When the (001) surface plane of CoTiP (#62) (10.2 Å thick film) is calculated with HISS, the calculated band gap is 0.00 eV. When the (11-20) surface of Sr2SbBr (R-3m) (7.1 Å film) is calculated with r2SCAN, the calculated band gap is 0.70 eV. When the (110) surface plane of Al2CS (#122) (8.9 Å thick film) is calculated with HSE06, the calculated band gap is 1.80 eV. We ran LDA on GeGaSbSe (#156) (remark: doubtful: the result may owe much to the strain of another method's geometry) and found that its calculated band gap is 0.48 eV. When SrPbCuO2F2 (Cmcm) is calculated with LDA, the calculated band gap is 0.00 eV. When a (001) film of TaMo (about 11 Å thick ({110} on the underlying cubic axes)) is calculated with HSE06, the calculated band gap is 0.00 eV. We ran mBEEF on the (100) surface plane of SrTe2 (#140) (13.8 Å thick film) and found that its calculated band gap is 1.31 eV. When a (100) surface slab of ZnCoIr2 (~9 Å thick) is calculated with PBEsol (remark: doubtful), the calculated band gap is 0.00 eV. We ran r2SCAN on TiGe (Cmcm) and found that its calculated band gap is 0.00 eV. When TlScGeBr6 (#149) is calculated with HISS+SOC, the calculated band gap is 3.95 eV. We ran HSE06 on the (100) surface of ZrNiCuSi2 (I-4m2) (5.6 Å film) and found that its calculated band gap is 0.00 eV. We ran rev-vdW-DF2 on the (10-10) surface plane of Al2AgAu2La (#164) (11.5 Å thick film) and found that its calculated band gap is 0.00 eV. We ran HSE06 on a (110) surface slab of Ru2TiGe (~8 Å thick, outermost Ge replaced by Si) and found that its calculated band gap is 0.00 eV. We ran MS1 on Al8Au4Pt3Ag (#1) and found that its calculated band gap is 0.00 eV. When the (110) surface plane of Al3Au4 (#139) (4.9 Å thick film) is calculated with SCAN+rVV10, the calculated band gap is 0.00 eV. We ran HSE06 on the (10-10) surface plane of Zn3PdY3Si2 (#189) (5.9 Å thick film) and found that its calculated band gap is 0.00 eV. When the (11-20) surface of BaSrNCl (R3m) (15.7 Å film) is calculated with HSE12s, the calculated band gap is 1.69 eV. We ran optB88-vdW on a (001) film of Rh2B (about 8 Å thick, with Au for the outermost Rh) and found that its calculated band gap is 0.00 eV. When Pt3BaAs (#63) is calculated with r2SCAN+SOC, the calculated band gap is 0.00 eV. We ran HSE06 on the (100) surface plane of NiCaO3 (#140) (5.0 Å thick film) (remark: doubtful) and found that its calculated band gap is 0.59 eV. When a freestanding sheet of YHBrI (#186) (3 monolayers) is calculated with LDA, the calculated band gap is 2.87 eV. When a (100) surface slab of rhodium monoarsenide (~11 Å thick, outermost As replaced by P) is calculated with SOGGA, the calculated band gap is 0.00 eV. We ran PBEsol on Ni6MgAs2P2 (#38) and found that its calculated band gap is 0.00 eV. We ran HSE06 on the (100) surface plane of Pt7Ti (#139) (5.8 Å thick film) and found that its calculated band gap is 0.00 eV.